DFT results

crystal & case & theory & remark & result \\
\hline
NH2 on Ru(10-15) & - & r²SCAN+rVV10//rev-vdW-DF2 & the same calculation in rev-vdW-DF2 missed its lab check & formation energy (against NH3(g) and H2(g)) -1.37 eV \\
CH2CCCHCHCH adsorbed on Rh(211) & - & optB88-vdW//rev-vdW-DF2 & the same calculation in rev-vdW-DF2 missed its lab check & formation energy (against CH4(g) and H2(g)) 5.32 eV \\
CH2CH(C)O on Mo(321) & - & optB88-vdW//rev-vdW-DF2 & the same calculation in rev-vdW-DF2 missed its lab check & formation energy (against CH4(g), H2O(g) and H2(g)) 1.53 eV \\
Cl_O in a-InGaZnO4 & at an O site originally bonded to Ga at 1.83 Å, Zn at 1.93 Å, Zn at 1.96 Å, Fermi level at the conduction band minimum, against ½Cl2 and ½O2 & r²SCAN & a learned potential made the glass; not checked against measurements; one site in one model & formation energy (charge +1) 0.69 eV \\
CF3 on Ir(211) & - & r²SCAN+rVV10//rev-vdW-DF2 & the same calculation in rev-vdW-DF2 missed its lab check & formation energy (against HF(g), CH4(g) and H2(g)) 1.62 eV \\
Ti(N(CH3)2)2Cl adsorbed on Si-terminated C54-TiSi2(111) & - & rev-vdW-DF2 & this method missed its lab check; some starts fell apart, so it may be short-lived & formation energy (against Ti(s), CH4(g), NH3(g), HCl(g) and H2(g)) -0.20 eV \\